DFT-HSE06 run on PbSn2O6 [P42/mnm], carriers: electrons, level: amset-hse06, length: 40, thickness: 5, oxide: 1.5, gates: 1, supply: 1, off: -10 finished: subthreshold swing (SS) of the n-channel transistor = 63 mV per decade, DIBL of the nFET = 19 mV/V, longitudinal electron mobility μn in the channel = 388 cm²/Vs, polar optical phonon scattering rate of channel electrons = 25.9 per ps